Crystal  System  Theory  Remark  Result
Si-doped InSb (F-43m, 4.5×10²⁰ cm⁻³, 3.12% of Sb sites substituted)  periodic array of neutral dopants, at the undoped r2SCAN+rVV10 lattice, no spin-orbit coupling  TASK on r²SCAN geometries  not checked against measurements  rms hole–impurity matrix element times supercell volume at momentum transfer 0.48 Å⁻¹, 0.25 eV from the band edge 32 eV Å³
Ca-doped InP (F-43m, 3.1×10²⁰ cm⁻³, 1.56% of In sites substituted)  periodic array of neutral dopants, at the undoped r2SCAN+rVV10 lattice, no spin-orbit coupling  LAK on r²SCAN geometries  not checked against measurements  rms hole–impurity matrix element times supercell volume at momentum transfer 0.46 Å⁻¹, 0.16 eV from the band edge 28 eV Å³
Be-doped AlAs (F-43m, 6.25% of Al sites substituted, 1.4×10²¹ cm⁻³)  periodic array of neutral dopants, at the undoped r2SCAN lattice, no spin-orbit coupling  TASK on r²SCAN geometries  not checked against measurements  rms hole–impurity matrix element times supercell volume at momentum transfer 0.78 Å⁻¹, 0.18 eV from the band edge 42 eV Å³
heavily Cd-doped GaAlAs2 (P-4m2) with 6.25% substitution on the Ga sublattice (6.8×10²⁰ cm⁻³)  ordered alloy, periodic array of neutral dopants, at the undoped r2SCAN lattice, no spin-orbit coupling  HSE06 on r²SCAN geometries  not checked against measurements  rms hole–impurity matrix element times supercell volume at momentum transfer 0.55 Å⁻¹, 0.21 eV from the band edge 22 eV Å³
Zn-doped SiGe (F-43m, 6.25% of Ge sites substituted, 1.5×10²¹ cm⁻³)  ordered alloy, periodic array of neutral dopants, at the undoped r2SCAN lattice, no spin-orbit coupling  LAK on r²SCAN geometries  not checked against measurements  rms hole–impurity matrix element times supercell volume at momentum transfer 0.80 Å⁻¹, 0.36 eV from the band edge 170 eV Å³
Na-doped ZnTe (F-43m, 2.8×10²⁰ cm⁻³, 1.56% of Zn sites substituted)  periodic array of neutral dopants, at the undoped r2SCAN+rVV10 lattice, no spin-orbit coupling  LAK on r²SCAN geometries  not checked against measurements  rms hole–impurity matrix element times supercell volume at momentum transfer 0.45 Å⁻¹, 0.14 eV from the band edge 25 eV Å³
P-doped CdTe (F-43m, 9.0×10²⁰ cm⁻³, 6.25% of Te sites substituted)  periodic array of neutral dopants, at the undoped r2SCAN+rVV10 lattice, no spin-orbit coupling  TASK on r²SCAN geometries  not checked against measurements  rms hole–impurity matrix element times supercell volume at momentum transfer 0.68 Å⁻¹, 0.19 eV from the band edge 67 eV Å³
Ca-doped GaAs (F-43m, 6.25% of Ga sites substituted, 1.4×10²¹ cm⁻³)  periodic array of neutral dopants, at the undoped r2SCAN lattice, no spin-orbit coupling  TASK on r²SCAN geometries  not checked against measurements  rms hole–impurity matrix element times supercell volume at momentum transfer 0.78 Å⁻¹, 0.29 eV from the band edge 82 eV Å³
Cd-doped GaP (F-43m, 6.25% of Ga sites substituted, 1.5×10²¹ cm⁻³)  periodic array of neutral dopants, at the undoped r2SCAN lattice, no spin-orbit coupling  HSE06 on r²SCAN geometries  not checked against measurements  rms hole–impurity matrix element times supercell volume at momentum transfer 0.81 Å⁻¹, 0.29 eV from the band edge 96 eV Å³
Li-doped ZnSe (F-43m, 6.9×10²⁰ cm⁻³, 3.12% of Zn sites substituted)  periodic array of neutral dopants, at the undoped r2SCAN lattice, no spin-orbit coupling  TASK on r²SCAN geometries  not checked against measurements  rms hole–impurity matrix element times supercell volume at momentum transfer 0.55 Å⁻¹, 0.19 eV from the band edge 4 eV Å³
Cd-doped AlP (F-43m, 7.6×10²⁰ cm⁻³, 3.12% of Al sites substituted)  periodic array of neutral dopants, at the undoped r2SCAN lattice, no spin-orbit coupling  HSE06 on r²SCAN geometries  not checked against measurements  rms hole–impurity matrix element times supercell volume at momentum transfer 0.57 Å⁻¹, 0.15 eV from the band edge 100 eV Å³
AlAs (F-43m) with Cd on 6.25% of the Al sites (1.4×10²¹ cm⁻³)  periodic array of neutral dopants, at the undoped r2SCAN lattice, no spin-orbit coupling  HSE06 on r²SCAN geometries  not checked against measurements  rms hole–impurity matrix element times supercell volume at momentum transfer 0.78 Å⁻¹, 0.18 eV from the band edge 120 eV Å³